Computed values

Calculations on Ba2InO3F (P4/nmm, No. 129) with r²SCAN yield a theoretical direct band gap of 3.505 eV.
Calculations on Li6YLuP4 (C2/m, No. 12) with WC (remark: doubtful: it includes the strain energy of another functional's geometry) yield a ΔHf of -1.0 eV per atom.